First-principles data

According to DFT (r2SCAN), Co4 Fe8 Ge1 Si3 in P4̄3m, #215 has an enthalpy of formation of -0.26 eV/atom.
According to DFT (PBEsol), Co1 Fe5 Pt4 in Pmmm, #47 has an enthalpy of formation of -0.14 eV/atom.